Li₂RaSnSe₄ (I-42m, no. 121) by PET-MAD-S 1.6 (machine-learned potential) => K0 37 GPa
Na₂PtSe₂ (Cmc2₁, no. 36) by SevenNet-0 (machine-learned potential) => E_form -0.83 eV per atom
SnGeSi (C2/m, no. 12), biaxially strained by -2.4% in the (100) plane by r²SCAN => longest Sn bond length in the first coordination shell 2.801 Å, (100) out-of-plane strain 1.321 %
SnNi3Ge2 (P6/mmm) by HSE06 => calculated VBM–CBM gap 0.00 eV
CaZn₃Se₄ (R3m, no. 160) by HSE06 => average volume per atom 25.8 Å^3/atom
Cd2Mg2SSe3 (P3m1) by GGA-PBEsol => Debye temperature from elastic wave velocities 213.1 K
MgHgS₂ (P-4m2, no. 115) by r²SCAN => average volume per atom 24.3 Å^3/atom
Sc₂WC₂ (C2/c, no. 15) by r2SCAN+SOC => density of states within about 0.2 eV of the Fermi energy 0.428 states/eV per atom
LiBeAs (P6₃/mmc, no. 194) by PET-OMat-S (machine-learned potential) (remark: without LO-TO splitting) => highest-frequency Γ mode without LO–TO splitting 456 cm⁻¹
LaMgNi₂Ga₂ (P-3m1, no. 164), P = 6 GPa by AM05 => calculated VBM–CBM gap 0.00 eV
BaPbF₆ (barium hexafluoroplumbate) (R-3m, no. 166), lattice fixed to that of BaMoF₆ by MACE-MPA-0 (machine-learned potential) => lowest q = 0 optical phonon frequency ν_opt (minus sign if imaginary) -36.58 cm⁻¹
NaLiRaSnSe₄ (I-4, no. 82) by PET-MAD-S 1.6 (machine-learned potential) => average volume per atom 29.9 Å^3/atom
defect chalcopyrite cadmium aluminum selenide by r²SCAN => lattice parameter along the a axis 5.820 Å, c-axis lattice parameter 10.77 Å, mass per unit volume 4.389 g/cc, avg. NN distance rNN 2.437 Å [experimental value: a = 5.747, c = 10.68 Å (defect chalcopyrite, 298 K), density 4.54 g/cm³ (defect chalcopyrite)]
GaNbO₄ (gallium niobate) (C2/m, no. 12), biaxially strained by +0.75% in the (001) plane by HSE06 => calculated direct gap Eg,dir 5.359 eV
InAlSb₂ (R3m, no. 160), biaxially strained by -1.5% in the (0001) plane by PBEsol on HSE06 bands with spin–orbit coupling => directionally averaged electron mobility at 300 K 1392 cm² V⁻¹ s⁻¹, electron mobility (strain-plane average, 300 K) 1204 cm² V⁻¹ s⁻¹, μn (300 K, normal to strain plane) 1769 cm² V⁻¹ s⁻¹, 300 K hole mobility μp, avg. over crystal directions 1229 cm² V⁻¹ s⁻¹, average hole mobility in the strained plane at 300 K 1679 cm² V⁻¹ s⁻¹, hole mobility μh normal to the plane of strain at 300 K 327.0 cm² V⁻¹ s⁻¹ [experimental value: In0.5Al0.5Sb (alloy, F-43m): hole mobility 80 cm²/(V s) (298 K, p-type)]
ZrSe (P6₃mc, no. 186) by LDA => average volume per atom 22.6 Å^3/atom